Relaxed structures from a DFT study of Mn on B's site in BAs (F-43m)

They can include metastable forms and reference structures, such as a clean host or a free molecule. Learned potentials proposed many of the starting structures, and made any amorphous part.

A periodic cell (As108B107Mn, net moment 4 μB), relaxed in HSE06:
216
Lattice="0 14.3535 0 -14.3535 0 0 0 0 14.3535" pbc="T T T"
B -9.56 0 0
B -4.793 0 0
B -7.177 2.396 0
B -11.885 2.469 0
B -2.468 2.469 -0.001
B -4.815 4.815 0.001
B 0 4.794 0
B -11.958 7.177 0
B -7.177 7.177 0
B -2.396 7.177 0
B -9.539 9.539 0.001
B -4.815 9.539 -0.001
B 0 9.56 0
B -11.885 11.885 -0.001
B -2.469 11.885 0.002
B -7.177 11.958 0
Mn -0.001 14.352 0
As -8.368 1.198 1.198
As -3.603 1.201 1.194
As -10.715 3.639 1.196
As -5.986 3.595 1.197
As -1.202 3.603 1.193
As -13.155 5.985 1.198
As -8.36 5.994 1.198
As -3.595 5.986 1.197
As -10.759 8.368 1.197
As -5.994 8.36 1.198
As -1.198 8.369 1.198
As -3.639 10.714 1.196
As -13.152 10.751 1.194
As -8.367 10.759 1.197
As -10.751 13.152 1.193
As -5.985 13.155 1.198
As -12.988 1.367 1.297
As -1.367 12.987 1.3
B -11.92 0.007 2.414
B -7.177 0 2.395
B -14.347 2.434 2.414
B -9.558 2.4 2.394
B -4.792 2.395 2.394
B -11.954 4.796 2.394
B -7.177 4.788 2.396
B -2.395 4.792 2.394
B -9.565 7.177 2.396
B -4.788 7.177 2.396
B 0 7.177 2.395
B -11.959 9.562 2.394
B -7.177 9.565 2.396
B -2.4 9.558 2.395
B -0.008 11.918 2.416
B -9.562 11.959 2.394
B -4.796 11.954 2.395
B -2.436 14.346 2.416
As -10.736 1.198 3.61
As -5.985 1.197 3.593
As -1.191 1.191 3.576
As -13.155 3.618 3.61
As -8.368 3.593 3.594
As -3.588 3.588 3.587
As -10.761 5.986 3.594
As -5.98 5.98 3.591
As -1.197 5.985 3.593
As -13.156 8.369 3.593
As -8.374 8.374 3.591
As -3.593 8.368 3.594
As -1.198 10.735 3.611
As -10.766 10.766 3.587
As -5.986 10.761 3.594
As -13.163 13.162 3.576
As -8.369 13.156 3.593
As -3.619 13.155 3.611
B -9.553 0 4.8
B -4.802 0 4.8
B 0 0 4.78
B -11.96 2.394 4.786
B -7.177 2.394 4.789
B -2.389 2.389 4.777
B -9.569 4.785 4.787
B -4.784 4.784 4.785
B 0 4.801 4.8
B -11.959 7.177 4.789
B -7.177 7.177 4.786
B -2.394 7.177 4.789
B -9.57 9.57 4.785
B -4.785 9.569 4.787
B 0 9.552 4.8
B -11.965 11.965 4.777
B -7.177 11.959 4.789
B -2.394 11.959 4.786
As -13.158 1.196 5.979
As -8.367 1.198 5.989
As -3.588 1.195 5.98
As -10.764 3.59 5.983
As -5.979 3.589 5.981
As -1.196 3.588 5.98
As -13.156 5.986 5.989
As -8.372 5.981 5.982
As -3.589 5.979 5.981
As -10.764 8.375 5.981
As -5.981 8.372 5.982
As -1.197 8.367 5.989
As -13.158 10.766 5.98
As -8.375 10.764 5.981
As -3.59 10.764 5.983
As -10.766 13.158 5.979
As -5.987 13.156 5.989
As -1.196 13.158 5.979
B -11.962 0 7.176
B -7.177 0 7.177
B -2.392 0 7.177
B -9.57 2.393 7.178
B -4.783 2.393 7.174
B 0 2.392 7.176
B -11.961 4.784 7.178
B -7.177 4.785 7.176
B -2.393 4.784 7.175
B -9.569 7.177 7.176
B -4.785 7.177 7.177
B 0 7.177 7.177
B -11.961 9.57 7.174
B -7.177 9.569 7.177
B -2.393 9.57 7.179
B -9.57 11.961 7.174
B -4.784 11.961 7.179
B 0 11.962 7.177
As -10.766 1.196 8.373
As -5.986 1.198 8.364
As -1.196 1.196 8.374
As -13.158 3.588 8.373
As -8.375 3.59 8.372
As -3.59 3.59 8.37
As -10.764 5.979 8.372
As -5.981 5.981 8.371
As -1.197 5.987 8.364
As -13.156 8.367 8.364
As -8.372 8.373 8.371
As -3.589 8.375 8.372
As -10.764 10.764 8.37
As -5.979 10.764 8.372
As -1.195 10.766 8.374
As -13.158 13.158 8.374
As -8.367 13.156 8.364
As -3.588 13.158 8.374
B -9.552 0 9.553
B -4.801 0 9.553
B 0 0 9.573
B -11.965 2.389 9.575
B -7.177 2.394 9.564
B -2.394 2.394 9.567
B -9.57 4.784 9.568
B -4.785 4.785 9.566
B 0 4.802 9.553
B -11.959 7.177 9.564
B -7.177 7.177 9.567
B -2.394 7.177 9.564
B -9.569 9.569 9.566
B -4.784 9.57 9.568
B 0 9.553 9.553
B -11.959 11.96 9.567
B -7.176 11.96 9.564
B -2.389 11.965 9.576
As -3.618 1.198 10.743
As -1.198 3.619 10.742
As -13.155 10.736 10.743
As -10.735 13.156 10.742
As -13.162 1.191 10.777
As -8.369 1.198 10.76
As -10.766 3.588 10.766
As -5.986 3.593 10.759
As -13.156 5.985 10.76
As -8.374 5.98 10.762
As -3.592 5.986 10.759
As -10.761 8.368 10.759
As -5.98 8.374 10.762
As -1.197 8.369 10.76
As -8.368 10.761 10.759
As -3.588 10.766 10.767
As -5.985 13.156 10.76
As -1.191 13.163 10.777
B -2.434 0.007 11.939
B -0.007 2.436 11.937
B -14.347 11.92 11.938
B -11.918 14.347 11.937
B -7.177 0 11.958
B -9.562 2.395 11.959
B -4.796 2.4 11.959
B -11.959 4.792 11.959
B -7.177 4.788 11.957
B -2.4 4.796 11.959
B -9.565 7.177 11.957
B -4.788 7.177 11.957
B 0 7.177 11.958
B -11.954 9.558 11.959
B -7.177 9.566 11.957
B -2.395 9.562 11.959
B -9.558 11.954 11.959
B -4.791 11.959 11.959
As -1.365 1.368 13.054
As -12.986 12.989 13.054
As -10.75 1.202 13.159
As -5.985 1.198 13.155
As -13.152 3.603 13.159
As -8.367 3.595 13.156
As -3.639 3.639 13.157
As -10.759 5.987 13.156
As -5.993 5.994 13.155
As -1.198 5.985 13.155
As -13.155 8.369 13.155
As -8.36 8.36 13.155
As -3.595 8.368 13.156
As -10.715 10.715 13.157
As -5.986 10.759 13.156
As -1.202 10.751 13.16
As -8.368 13.155 13.155
As -3.602 13.152 13.16
B -9.539 4.815 14.352
